Computed values

compound & system & theory & remark & result \\
\hline
isolated neutral Co–Te atom pair & lowest state found, referenced to the free atoms & scalar-relativistic r2SCAN & not checked against measurements & pair interaction energy at an interatomic distance of 0.7 Å 655.2 eV; pair interaction energy at an interatomic distance of 0.8 Å 401.7 eV; pair interaction energy at an interatomic distance of 0.9 Å 253.0 eV \\
isolated neutral Br–Ag atom pair & lowest state found, referenced to the free atoms & scalar-relativistic r2SCAN & not checked against measurements & pair interaction energy at an interatomic distance of 0.3 Å 9965.5 eV; pair interaction energy at an interatomic distance of 0.35 Å 6718.7 eV; pair interaction energy at an interatomic distance of 0.4 Å 4760.9 eV; pair interaction energy at an interatomic distance of 0.45 Å 3368.6 eV; pair interaction energy at an interatomic distance of 0.5 Å 2406.7 eV; pair interaction energy at an interatomic distance of 0.6 Å 1334.1 eV \\
an isolated pair of neutral Ni and Tc atoms & lowest electronic state found, relative to the separate atoms & scalar-relativistic r2SCAN & not checked against measurements & pair interaction energy at an interatomic distance of 0.3 Å 7744.4 eV; pair interaction energy at an interatomic distance of 0.35 Å 5199.1 eV; pair interaction energy at an interatomic distance of 0.4 Å 3607.7 eV; pair interaction energy at an interatomic distance of 0.45 Å 2569.2 eV; pair interaction energy at an interatomic distance of 0.5 Å 1883.1 eV; pair interaction energy at an interatomic distance of 0.6 Å 1016.2 eV \\
an isolated pair of neutral He atoms & lowest electronic state found, relative to the separate atoms & scalar-relativistic PBE0 & the same calculation in r2SCAN missed its lab check on noble gases' repulsion below 80 eV & pair interaction energy at an interatomic distance of 2 Å 0.047 eV; pair interaction energy at an interatomic distance of 2.2 Å 0.015 eV \\
isolated neutral Sr–In atom pair & lowest state found, referenced to the free atoms & scalar-relativistic Hartree-Fock & not checked against measurements & pair interaction energy at an interatomic distance of 2.2 Å 4.096 eV; pair interaction energy at an interatomic distance of 2.4 Å 2.129 eV; pair interaction energy at an interatomic distance of 2.6 Å 1.032 eV; pair interaction energy at an interatomic distance of 2.8 Å 0.465 eV \\
isolated neutral Be–Mn atom pair & lowest state found, referenced to the free atoms & scalar-relativistic CCSD(T) & not checked against measurements; less sure, as one determinant describes the pair poorly & pair interaction energy at an interatomic distance of 1.3 Å 6.623 eV; pair interaction energy at an interatomic distance of 1.4 Å 5.013 eV; pair interaction energy at an interatomic distance of 1.6 Å 3.125 eV; pair interaction energy at an interatomic distance of 1.8 Å 2.034 eV \\
an isolated pair of neutral O and La atoms & lowest electronic state found, relative to the separate atoms & scalar-relativistic r2SCAN & not checked against measurements & pair interaction energy at an interatomic distance of 0.2 Å 8122.8 eV; pair interaction energy at an interatomic distance of 0.25 Å 4988.8 eV; pair interaction energy at an interatomic distance of 0.3 Å 3292.6 eV; pair interaction energy at an interatomic distance of 0.4 Å 1627.6 eV; pair interaction energy at an interatomic distance of 0.45 Å 1173.0 eV; pair interaction energy at an interatomic distance of 0.5 Å 859.8 eV \\
isolated neutral Mg–In atom pair & lowest state found, referenced to the free atoms & scalar-relativistic Hartree-Fock & not checked against measurements & pair interaction energy at an interatomic distance of 1.1 Å 67.75 eV; pair interaction energy at an interatomic distance of 1.2 Å 44.78 eV; pair interaction energy at an interatomic distance of 1.3 Å 30.50 eV; pair interaction energy at an interatomic distance of 1.4 Å 21.36 eV; pair interaction energy at an interatomic distance of 1.5 Å 15.30 eV; pair interaction energy at an interatomic distance of 1.6 Å 11.14 eV \\